Calculated properties

Within the study of doping limits (r2SCAN+rVV10, against HSE06's band edges), In6Se7 (P21/m) is found to have an n-type doping limit (E_CBM − EF) of 0.28 eV and a lowest Fermi level attainable by p-type doping, referenced to the VBM of -0.15 eV. Ge2As2O7 (P-1, no. 2) was studied in the study of doping limits (r2SCAN, against HSE06's band edges), where its n-type doping limit (E_CBM − EF) equals 1.69 eV. MgAu2SnO4 (C2/c, no. 15) was studied in the study of doping limits (r2SCAN, against HSE06's band edges), where its n-type doping limit (E_CBM − EF) equals 1.06 eV and its lowest Fermi level attainable by p-type doping, referenced to the VBM equals -1.27 eV. TiSn7O16 (Fmmm) was studied in the study of doping limits (r2SCAN, against HSE06's band edges), where its n-type doping limit (E_CBM − EF) equals -1.19 eV. Within the study of doping limits (r2SCAN, against HSE06's band edges), Ga3AlN4 (Cm) is found to have an n-type doping limit (E_CBM − EF) of -0.84 eV and a lowest Fermi level attainable by p-type doping, referenced to the VBM of 0.30 eV. YBiW2N6 (R3) was studied in the study of doping limits (r2SCAN, against HSE06's band edges), where its n-type doping limit (E_CBM − EF) equals 0.65 eV. Within the study of doping limits (r2SCAN, against HSE06's band edges), Ga4SnS7 (Pc, no. 7) is found to have an n-type doping limit (E_CBM − EF) of 0.81 eV and a lowest Fermi level attainable by p-type doping, referenced to the VBM of 0.56 eV. Within the study of doping limits (r2SCAN, against HSE06's band edges), Li6CdGe3Te2Se4S4 (P1, no. 1) is found to have an n-type doping limit (E_CBM − EF) of 0.39 eV, a lowest Fermi level attainable by p-type doping, referenced to the VBM of 1.19 eV and a lower of the two doping limits, each measured into the gap from its band edge of 0.39 eV. AgCuCdGeSe4 (I-4, no. 82) was studied in the study of doping limits (r2SCAN+rVV10, against HSE06's band edges), where its n-type doping limit (E_CBM − EF) equals 0.15 eV and its lowest Fermi level attainable by p-type doping, referenced to the VBM equals 0.33 eV. Ag4Hg4V3O12(AsO4) (Pm) was studied in the study of doping limits (r2SCAN, against HSE06's band edges), where its n-type doping limit (E_CBM − EF) equals 1.15 eV. Mg2ZnO3 (P-3m1, no. 164) was studied in the study of doping limits (r2SCAN, against HSE06's band edges), where its n-type doping limit (E_CBM − EF) equals 1.02 eV and its lowest Fermi level attainable by p-type doping, referenced to the VBM equals 0.54 eV. K3AgSn2O6 (P21, no. 4) was studied in the study of doping limits (r2SCAN, against HSE06's band edges), where its n-type doping limit (E_CBM − EF) equals 1.18 eV. CsTlGa2S4 (C2/c, no. 15) was studied in the study of doping limits (r2SCAN, against HSE06's band edges), where its n-type doping limit (E_CBM − EF) equals 0.94 eV. PtSiS (P213, no. 198) was studied in the study of doping limits (r2SCAN+rVV10, against HSE06's band edges), where its n-type doping limit (E_CBM − EF) equals -0.43 eV. ZnGa4As4S (R3m, no. 160) was studied in the study of doping limits (r2SCAN, against HSE06's band edges), where its n-type doping limit (E_CBM − EF) equals 0.38 eV, its lowest Fermi level attainable by p-type doping, referenced to the VBM equals -0.38 eV and its lower of the two doping limits, each measured into the gap from its band edge equals -0.38 eV. Within the study of doping limits (r2SCAN+rVV10, against HSE06's band edges), Tl2CdGeTe4 (I-42m, no. 121) is found to have an n-type doping limit (E_CBM − EF) of 0.01 eV and a lowest Fermi level attainable by p-type doping, referenced to the VBM of -0.09 eV. Cu2HgSnTe2S2 (C2) was studied in the study of doping limits (r2SCAN+rVV10, against HSE06's band edges), where its n-type doping limit (E_CBM − EF) equals 0.21 eV, its lowest Fermi level attainable by p-type doping, referenced to the VBM equals -0.02 eV and its lower of the two doping limits, each measured into the gap from its band edge equals -0.02 eV. NaTbS2 (R-3m, no. 166) was studied in the study of doping limits (r2SCAN, against HSE06's band edges), where its n-type doping limit (E_CBM − EF) equals -0.40 eV and its lowest Fermi level attainable by p-type doping, referenced to the VBM equals 0.65 eV. CuCd2GaS4 (Cm) was studied in the study of doping limits (r2SCAN, against HSE06's band edges), where its n-type doping limit (E_CBM − EF) equals 0.41 eV and its lowest Fermi level attainable by p-type doping, referenced to the VBM equals 0.23 eV. Within the study of doping limits (r2SCAN+rVV10, against HSE06's band edges), BC18OF15 (P-1) is found to have an n-type doping limit (E_CBM − EF) of 2.67 eV and a lowest Fermi level attainable by p-type doping, referenced to the VBM of 2.70 eV. Within the study of doping limits (r2SCAN+rVV10, against HSE06's band edges), LiCd2Al5Te10 (C2) is found to have an n-type doping limit (E_CBM − EF) of 1.66 eV. Within the study of doping limits (r2SCAN+rVV10, against HSE06's band edges), HgCd2Se3 (Cc, no. 9) is found to have an n-type doping limit (E_CBM − EF) of -0.62 eV and a lowest Fermi level attainable by p-type doping, referenced to the VBM of -0.06 eV. Within the study of doping limits (r2SCAN+rVV10, against HSE06's band edges), ordered Hg0.5Cd0.5Se0.5S0.5 (R3m, no. 160) is found to have an n-type doping limit (E_CBM − EF) of -0.60 eV, a lowest Fermi level attainable by p-type doping, referenced to the VBM of -0.29 eV and a larger of the doping-limit offsets EC − E_lim(n) and E_lim(p) − EV of -0.29 eV. K2HgGeSe4 (I-42m, no. 121) was studied in the study of doping limits (r2SCAN+rVV10, against HSE06's band edges), where its n-type doping limit (E_CBM − EF) equals 0.49 eV. Within the study of doping limits (r2SCAN+rVV10, against HSE06's band edges), AgCuZnSnSe4 (I-4, no. 82) is found to have an n-type doping limit (E_CBM − EF) of 0.14 eV and a lowest Fermi level attainable by p-type doping, referenced to the VBM of 0.13 eV. Within the study of doping limits (r2SCAN+rVV10, against HSE06's band edges), half-Heusler ZrPdGe is found to have an n-type doping limit (E_CBM − EF) of -0.61 eV. Within the study of doping limits (r2SCAN, against HSE06's band edges), Ba2IrNbO6 (Fm-3m, no. 225) is found to have an n-type doping limit (E_CBM − EF) of 1.61 eV. Within the study of doping limits (r2SCAN, against HSE06's band edges), ordered Cd0.5Zn0.5SnO3 (P-1, no. 2) is found to have an n-type doping limit (E_CBM − EF) of -1.17 eV and a lowest Fermi level attainable by p-type doping, referenced to the VBM of 1.72 eV. In3TiSe3S2 (P3, no. 143) was studied in the study of doping limits (r2SCAN+rVV10, against HSE06's band edges), where its n-type doping limit (E_CBM − EF) equals -2.32 eV and its lowest Fermi level attainable by p-type doping, referenced to the VBM equals 0.59 eV. Within the study of doping limits (r2SCAN, against HSE06's band edges), pyrochlore Sm2Zr2O7 is found to have an n-type doping limit (E_CBM − EF) of 0.71 eV and a lowest Fermi level attainable by p-type doping, referenced to the VBM of 1.30 eV. ordered Li4GeTe0.5Se3.5 (P21/m, no. 11) was studied in the study of doping limits (r2SCAN+rVV10, against HSE06's band edges), where its n-type doping limit (E_CBM − EF) equals 0.58 eV, its lowest Fermi level attainable by p-type doping, referenced to the VBM equals 0.97 eV and its lower of the two doping limits, each measured into the gap from its band edge equals 0.58 eV. Ag2CuAsO4 (P1, no. 1) was studied in the study of doping limits (r2SCAN, against HSE06's band edges), where its n-type doping limit (E_CBM − EF) equals 0.07 eV and its lowest Fermi level attainable by p-type doping, referenced to the VBM equals -0.24 eV.